Simulation summary

## BaCa2ZnO4 (Cmmm)
r2SCAN results
average electronic part of the relative permittivity: 4.102
polarization-averaged long-wavelength refractive index: 2.025

## hexagonal BiTeF (No. 186), -2% biaxial strain in the (0001) plane
SOGGA results
average electronic part of the relative permittivity: 9.411
polarization-averaged long-wavelength refractive index: 3.068

## monoclinic BiPS2I2 (No. 6)
N12 results
remark: doubtful
average electronic part of the relative permittivity: 9.944
polarization-averaged long-wavelength refractive index: 3.153

## monoclinic LaCS (No. 12)
r2SCAN results
average electronic part of the relative permittivity: 5.866
polarization-averaged long-wavelength refractive index: 2.422

## CdZn3Te2S2 (Amm2)
r²SCAN+D3(BJ) results
remark: doubtful
average electronic part of the relative permittivity: 6.766
polarization-averaged long-wavelength refractive index: 2.601

## BeCdSeTe (Pmm2)
r²SCAN+D3(BJ)-ATM results
average electronic part of the relative permittivity: 6.817
polarization-averaged long-wavelength refractive index: 2.611

## trigonal ZrSiC2 (No. 156)
PBEsol results
remark: doubtful
average electronic part of the relative permittivity: 14.85
polarization-averaged long-wavelength refractive index: 3.853

## SrSi4O9 (P-6c2)
PBEsol results
average electronic part of the relative permittivity: 2.860
polarization-averaged long-wavelength refractive index: 1.691
birefringence (ne − no): -0.014

## monoclinic MgSnO3 (magnesium metastannate) (No. 11)
r2SCAN results
average electronic part of the relative permittivity: 3.241
polarization-averaged long-wavelength refractive index: 1.800

## monoclinic rubidium sodium zinc oxide (RbNaZnO2) (No. 12)
r2SCAN results
average electronic part of the relative permittivity: 3.327
polarization-averaged long-wavelength refractive index: 1.824

## Na2ZrF6 (P-31m)
r2SCAN results
average electronic part of the relative permittivity: 2.033
polarization-averaged long-wavelength refractive index: 1.426
birefringence (ne − no): 0.005

## triclinic ordered Na0.75Li0.25HSe (No. 1)
r2SCAN results
average electronic part of the relative permittivity: 2.838
polarization-averaged long-wavelength refractive index: 1.685

## trigonal SrPbF6 (strontium hexafluoroplumbate(IV)) (No. 149)
LDA results
average electronic part of the relative permittivity: 2.210
polarization-averaged long-wavelength refractive index: 1.486
birefringence (ne − no): 0.034

## orthorhombic strontium magnesium oxide (Sr2Mg3O5) (No. 71)
LDA results
average electronic part of the relative permittivity: 3.760
polarization-averaged long-wavelength refractive index: 1.939

## CsAcSe2 (R-3m)
r2SCAN results
average electronic part of the relative permittivity: 4.451
polarization-averaged long-wavelength refractive index: 2.110
birefringence (ne − no): -0.168

## tetragonal TaSbO5 (No. 85)
r2SCAN results
average electronic part of the relative permittivity: 4.343
polarization-averaged long-wavelength refractive index: 2.084
birefringence (ne − no): 0.019

## hexagonal barium palladium oxide (BaPdO3) (No. 186), +2.4% uniaxial strain along [11-20]
LDA results
average electronic part of the relative permittivity: 5.604
polarization-averaged long-wavelength refractive index: 2.367

## rhombohedral cesium actinium sulfide (CsAcS2) (No. 166)
PBEsol results
average electronic part of the relative permittivity: 4.639
polarization-averaged long-wavelength refractive index: 2.154
birefringence (ne − no): -0.168

## rhombohedral BaSnO3 (barium metastannate) (No. 167), on the lattice of PbSnO3
r2SCAN results
average electronic part of the relative permittivity: 4.214
polarization-averaged long-wavelength refractive index: 2.053
expt.: BaSnO3 (Pm-3m): refractive index = 2.07 (single crystal, at 800 nm, melt-grown, ellipsometry); unstrained BaSnO3 (cubic perovskite, Pm-3m): electronic permittivity = 3.3 (single crystal)

## tetragonal barium strontium zirconium oxide (Ba4Sr2ZrO8) (No. 139)
r²SCAN+D3(BJ) results
average electronic part of the relative permittivity: 3.593
polarization-averaged long-wavelength refractive index: 1.895
birefringence (ne − no): 0.002

## Ba3Be3AsP2H3 (R3)
r²SCAN+D3(BJ)-ATM results
average electronic part of the relative permittivity: 8.126
polarization-averaged long-wavelength refractive index: 2.851

## monoclinic Na4AuBr2Cl (No. 10)
r²SCAN+D4 results
average electronic part of the relative permittivity: 3.308
polarization-averaged long-wavelength refractive index: 1.819

## Ra3Sr2CaSe3Te3 (Cm)
N12 results
average electronic part of the relative permittivity: 5.764
polarization-averaged long-wavelength refractive index: 2.401

## scheelite-type lutetium vanadate (No. 88)
r²SCAN+D3(BJ)-ATM results
average electronic part of the relative permittivity: 4.843
polarization-averaged long-wavelength refractive index: 2.201
birefringence (ne − no): -0.115

## monoclinic potassium aluminum niobium oxide (KAl2NbO6) (No. 12)
r²SCAN+D3(BJ) results
average electronic part of the relative permittivity: 3.526
polarization-averaged long-wavelength refractive index: 1.878

## tetragonal NbSbP2O10 (No. 99), +1.6% biaxial strain in the (001) plane
r2SCAN results
average electronic part of the relative permittivity: 3.756
polarization-averaged long-wavelength refractive index: 1.938

## triclinic Bi7SbO12 (No. 1)
PBEsol results
average electronic part of the relative permittivity: 5.837
polarization-averaged long-wavelength refractive index: 2.416

## monoclinic ordered MgSe0.75Te0.25 (No. 8), +1% uniaxial strain along [010]
PBEsol+D3(BJ)-ATM results
average electronic part of the relative permittivity: 5.029
polarization-averaged long-wavelength refractive index: 2.243

## triclinic ordered Sn0.75Ge0.25S2 (No. 1)
r2SCAN results
average electronic part of the relative permittivity: 5.257
polarization-averaged long-wavelength refractive index: 2.293

## tetragonal RbHCl2 (No. 140)
LDA results
average electronic part of the relative permittivity: 2.552
polarization-averaged long-wavelength refractive index: 1.597
birefringence (ne − no): -0.118

## orthorhombic BiTaO4 (bismuth orthotantalate) (No. 30)
r2SCAN results
average electronic part of the relative permittivity: 5.482
polarization-averaged long-wavelength refractive index: 2.341

## K2SnCl6 (P-3m1)
PBEsol results
average electronic part of the relative permittivity: 2.879
polarization-averaged long-wavelength refractive index: 1.697
expt.: K2SnCl6 (cubic, Fm-3m): refractive index = 1.657 (at 589 nm)